Computed values

Q: What does r2SCAN with semicore states give for an In atom (bonded to 4 O at 2.05 to 2.15 Å) in a-In–Ga–Zn–O with cation ratio In:Ga:Zn = 2:1:1 (pristine structure from quench run 5) (remark: such values missed their lab check, which had only other elements; a learned potential made the glass)?
A: The quadrupole coupling C_Q of ¹¹⁵In is 419 MHz.